Simulation summary

The initial uptake of Mo(CO)6 after the inhibitor butanal (100 Pa; a full layer wherever it stays) on clean Mo(110) vs. a-Si3N4 bearing 4.3 NH2/nm² and 4.3 NH/nm² (p_precursor = 10 Pa) was studied in transition-state theory on rev-vdW-DF2//r2SCAN+rVV10 (no better than guessing on published processes) (remark: this method missed its lab check on sticking probabilities; first steps on ideal surfaces, not a film's selectivity; one patch of a glass that a learned potential made; the slab has a lower form; this approach missed its lab check on selectivity; uptake on Mo(110) may be too low), where its log10 of the uptake rate on Mo(110) over that on Si3N4 (150 °C) equals -38.5, its log10 of the uptake rate on Mo(110) over that on Si3N4 (250 °C) equals -31.7 and its log10 of the uptake rate on Mo(110) over that on Si3N4 (350 °C) equals -27.2.